Calculated properties

- Si(100)-(2×1), with one Br on each dimer atom, recoil ejection of Si from the surface, kick along the outward normal to the Si atom, which has 4 Si-Si bonds to the surface and lies 3.31 Å below the highest atom, 1.18 nm² cell at 0 K, one trajectory after a recoil of 17.93 eV: r2SCAN molecular dynamics rise of the Si (at 44.91 fs) 3.55 Å, rise of the Si (at 55.17 fs) 4.05 Å, rise of the Si (at 65.16 fs) 4.54 Å, rise of the Si (at 75.88 fs) 5.03 Å, rise of the Si (at 87.8 fs) 5.52 Å, rise of the Si (at 100.85 fs) 6.01 Å